First-principles data

Crystal & Space group & Case & measured & Method & Remark & Computed Eg [eV] \\
\hline
Te₂PbO₆ & P2₁/c & - & - & DFT-PBE & - & 1.77 \\
WMo₃S₆Se₂ & P-6m2 & uniaxial [11-20] strain of +0.75% & - & PBE+D3(BJ) & - & 0.74 \\
Sc3InAl2N6 & P4mm & - & - & PBE0 & - & 2.22 \\
TaNbO₅ & Pmc2₁ & -1.2% (010) biaxial strain & - & HSE06@PBE & - & 4.64 \\
CoV₂Se₄ & C2/m & uniaxial [100] strain of -1% & - & DFT-r2SCAN & - & 0.00 \\
wurtzite SiC & - & +1.2% (10-10) biaxial strain & unstrained SiC (2H, P63mc): band gap 3.3 eV (indirect) & AM05 & - & 2.06 \\
Zn₄SSe₂Te & P3m1 & - & - & HSE03 & - & 1.24 \\
willemite-II Si₃N₄ & I-43d & -1% (111) biaxial strain & unstrained Si3N4 (amorphous): band gap 5.0 eV (approximate value) & PBE+D3(BJ) & - & 4.08 \\
Ge₂As₂Te₅ & P-3m1 & uniaxial [11-20] strain of +0.75% & - & HSE06@PBE & doubtful: the k-points may have missed a band edge, or a crossing of bands & 0.51 \\
MgZnO2 & P4/mmm & +3% biaxial strain in the (001) plane, other dimensions held & Mg0.5Zn0.5O (alloy): band gap 4.5 eV (film, metastable solid solution) & HSE06@PBE & - & 2.82 \\
InB₅P₆ & Cm & - & - & PBE+SOC & - & 0.00 \\
CaGa₂ZrO₆ & R32 & - & - & DFT-PBEsol & - & 3.47 \\